Calculated properties

monoclinic Li₂YAlSeS₃ (space group Pm), fixed Li₂YScSeS₃ cell; M06-HF; calculated smallest direct gap 7.125 eV
tetragonal Zn₂InPN₄ (space group I4̄), fixed Zn₂GaPN₄ cell; HSE06; calculated smallest direct gap 3.789 eV
monoclinic Pb₂Zn₃CdO₆ (space group C2); evGW0@r2SCAN; calculated smallest direct gap 2.534 eV
trigonal MgCd₃SeTe₃ (space group P3m1), +1.5% [112̄0] uniaxial strain, lateral dimensions fixed; HSE06; calculated smallest direct gap 1.363 eV; energy relative to the unstrained cell 1.399 meV/atom; uniaxial stress, positive in tension 0.889 GPa
bixbyite indium oxide; HSE12s; calculated smallest direct gap 2.917 eV [observed: band gap 2.8 eV (cubic, direct)]
In2AlP2As (space group I-4m2), at 3 GPa; DD-RSH-CAM; calculated smallest direct gap 1.870 eV
monoclinic CdIn₂GeSbAs₃ (space group Cm); B3LYP+SOC (remark: doubtful); calculated smallest direct gap 0.401 eV
rhombohedral GeSbSe₃ (space group R3̄); HSE06+D3(BJ); calculated smallest direct gap 0.390 eV
orthorhombic MgZnSSe (space group Pmm2), under biaxial strain of +2% in the (001) plane; MS0; calculated smallest direct gap 2.669 eV
monoclinic RbKSb₂S₄ (space group C2); DD-RSH-CAM; calculated smallest direct gap 3.080 eV
trigonal Al₂WO₆ (space group P3̄1m), at a pressure of 5 GPa; r²SCAN; calculated smallest direct gap 3.314 eV
tetragonal MgAg₂SnS₄ (space group P4̄2m); HSE06; calculated smallest direct gap 1.631 eV
orthorhombic BiN₂F₅ (space group Immm), fixed SbN₂F₅ cell; rVV10; calculated smallest direct gap 2.196 eV
trigonal InGa₂N₃ (space group P3m1), under biaxial strain of +2.4% in the (0001) plane; HSE06; calculated smallest direct gap 1.484 eV
cubic Cs₃PS₄ (space group I4̄3m); HSE06; calculated smallest direct gap 3.918 eV
trigonal Ga₃AlAs₄ (space group P3m1); HSE06; calculated smallest direct gap 1.414 eV [observed: Ga0.75Al0.25As (alloy, F-43m): band gap 1.81 eV (film, 300 K, direct, reflectivity)]